compound & symmetry & case & method & remark & result \\
\hline
PtFe$_{5}$ & Cmmm & - & EAM (force field) & without LO-TO splitting & highest zone-center phonon 328 cm-1 \\
TiTaAl$_{2}$ & Pmmm & at 6 GPa & r2SCAN+rVV10 & - & volume 16 Å³/atom \\
Mn$_{2}$ZrPbO$_{6}$ & R3 & - & MACE-MPA-0 (machine-learned potential) & without LO-TO splitting & highest zone-center phonon 557 cm-1 \\
GaNbCGe & P3m1 & at 1.5 GPa & DFT-PBE & - & density of states within about 0.2 eV of the Fermi level 0.427 states/eV per atom \\
Na$_{2}$WTlF$_{6}$ & Fm$\bar{3}$m & - & DFT-PBEsol & - & calculated band gap 0.0 eV \\
HfGeSi$_{2}$O$_{8}$ & I$\bar{4}$m2 & - & DFT-PBEsol & - & electron effective mass 0.38 m_e \\
YAl$_{4}$N$_{5}$ & I4/m & - & DFT (r2SCAN) & - & volume 10 Å³/atom \\
purple plague (AuAl$_{2}$) & Fm$\bar{3}$m & -1% uniaxial strain along [111] & DFT (r2SCAN) & - & lowest optical phonon at the zone centre (negative if imaginary) 231.1 cm⁻¹ \\